Computed values

crystal & case & functional & remark & result \\
\hline
isolated Ga adatom on H-terminated Si(100)-(2×1) (one H per dimer atom) & - & rev-vdW-DF2 & the same calculation in r2SCAN+rVV10 missed its lab check on barriers & activation energy for adatom hopping along the easiest direction 0.121 eV; E$_d$ (hopping, second easiest direction) 0.271 eV \\
A-type La$_2$O$_3$ & substitutional nitrogen on the oxygen site (N$_\text{O}$), net spin 1 μB at charge +6 and 0 μB at charge +5, in a metastable form at charge +5 & HSE06 hybrid DFT & it has rearranged away from the named sites; one charge is never the lowest (negative U); an unsure charge correction; the host also self-traps holes; such energies were too low in their lab check & E$_{abs}$ for hole photoemission to the valence band from q = +6 (vertical) 2.38 eV \\